| Compound | Space group | Functional | Result |
|---|---|---|---|
| CsTl2PaBr8 | P2/m | r²SCAN+rVV10 | density-of-states mass of conduction electrons 24 mₑ; N_c at 300 K 3e+21 per cm³; energy difference between the first and second conduction bands 0.17 eV; m_h 4.2 mₑ; density of states effective mass of holes 6.3 mₑ; effective density of states at the valence band edge at 300 K 4e+20 per cm³ |
| Y2Pd4AlSn3 | P-4m2 | DFT-r2SCAN | 4d orbital population per Y atom (occupied states) 1.9; yttrium 4d band centre (filled states only, Fermi level at zero) -2.09 eV; 4d orbital population per Pd atom (occupied states) 9.3; palladium 4d band centre (filled states only, Fermi level at zero) -3.54 eV; 3p orbital population per Al atom (occupied states) 2.2; aluminum 3p band centre (filled states only, Fermi level at zero) -3.14 eV |
| NbCoIr2 | Amm2 | DFT-r2SCAN | computed energy band gap 0.0 eV |
| Ba6Pt2HI3 | C2/m | r²SCAN+rVV10 | mean Bader charge on barium atoms 1.20 e; mean Bader charge on platinum atoms -1.89 e; mean Bader charge on hydrogen atoms -0.83 e; mean Bader charge on iodine atoms -0.86 e |
| Sr2Pt5Au5 | Pmmm | DFT-r2SCAN | modulus of rigidity 53.7 GPa; Young's modulus 143 GPa; ν 0.33; volumetric mass density 14.9 g/cm3; incompressibility K 137 GPa; universal anisotropic index 0.26 |
| Sr3PbTe4 | P4/mmm | r²SCAN+rVV10 | cell volume per atom 36 Å3/atom |
| La8MgAg2 | C2/m | DFT-r2SCAN | density of electronic states at ε_F 1.04 per eV per atom |
| beta-B6O | - | r²SCAN shifted to the HSE06 gap | optical absorption edge at 1 μm⁻¹ (direct transitions only) 4.69 eV; computed optical absorption onset relative to E_g 1.92 eV; optical absorption edge at 10 μm⁻¹ (direct transitions only) 5.44 eV; direct absorption coefficient at 589 nm 0.00 per μm; maximum theoretical PV efficiency for a 0.5-micrometer-thick absorber (direct absorption only) 0.3 % |
| Y2GeRuO8 | C2 | DFT-HSE06 | computed minimum direct band gap 1.97 eV |
| Mg4HfPt15 | P4/mmm | DFT-r2SCAN | Hf 5d partial density of states at the Fermi level per eV per Hf atom 0.27; Pt 5d partial density of states at the Fermi level per eV per Pt atom 0.85 |
| CsPH | P1 | DFT-HSE06 | computed energy band gap 2.7 eV |
| CuMgSe2 | P3m1 | DFT-r2SCAN | ΔH_f -0.7 eV per atom |
| BS2 | P2_1/c | r²SCAN+rVV10 | second-order elastic constant C44 4.7 GPa; second-order elastic constant C55 5.5 GPa; second-order elastic constant C66 11.0 GPa; second-order elastic constant C15 1.3 GPa; second-order elastic constant C25 0.6 GPa; second-order elastic constant C35 -0.1 GPa |
| AuSe2Br6 | P-1 | r²SCAN+rVV10 shifted to the HSE06 gap | computed optical absorption onset relative to E_g 0.20 eV; optical absorption edge at 10 μm⁻¹ (direct transitions only) 1.02 eV; maximum theoretical PV efficiency for a 0.5-micrometer-thick absorber (direct absorption only) 22.5 % |
| Pd4Pt3In | C2/m | DFT-r2SCAN | 4d orbital population per Pd atom (occupied states) 9.3; palladium 4d band centre (filled states only, Fermi level at zero) -2.68 eV; 5d orbital population per Pt atom (occupied states) 9.0; platinum 5d band centre (filled states only, Fermi level at zero) -2.85 eV; 5s orbital population per In atom (occupied states) 1.1; indium 5s band centre (filled states only, Fermi level at zero) -6.57 eV |
| K3NaS2 | Ibam | r²SCAN+rVV10 | hull distance 42 meV atom⁻¹; E_coh per atom 2.92 eV per atom; volumetric mass density 1.96 g/cm3 |
| Ca6In5Bi | Cmmm | DFT-r2SCAN | density of electronic states at ε_F 0.34 per eV per atom |
| Ta6Mo3Ir | P2_1/m | DFT-r2SCAN | bare plasma frequency ω_pl 4.47 eV; Fermi-surface rms average of v_F 4.94 ×10⁵ m/s; interconnect figure of merit ρλ 13.1 ×10⁻¹⁶ Ω m²; minimum plasma energy ħω_p 4.34 eV; highest plasma frequency ω_p in any direction 4.64 eV; resistivity–mean free path product along the best axis 12.1 ×10⁻¹⁶ Ω m² |
| K4InNp3Se8 | R-3m | r²SCAN+rVV10 | first-neighbor distance r(In–Se) 2.85 Å; first-neighbor distance r(Np–Se) 2.94 Å; first-neighbor distance r(K–Se) 3.27 Å |
| RbYSeS | P6_3mc | r²SCAN+rVV10 shifted to the HSE06 gap | refractive index at 589 nm (E ⊥ c) 2.34; refractive index at 589 nm for light polarized along c 2.23 |
| Y3Ir2PtIn3 | P-62m | DFT-r2SCAN | 5s orbital population per In atom (occupied states) 1.1; indium 5s band centre (filled states only, Fermi level at zero) -6.11 eV; 5p orbital population per In atom (occupied states) 2.2; indium 5p band centre (filled states only, Fermi level at zero) -2.94 eV |
| CsYZnTe3 | Cmcm | r²SCAN+rVV10 | energy offset between the first and second valence bands 0.13 eV |
| Tl2MnF8 | P-1 | r²SCAN+U | ΔH_f -2.2 eV per atom |
| KFe2Br8 | C2/m | r²SCAN+U+rVV10 | net magnetization 0.0 μB per atom |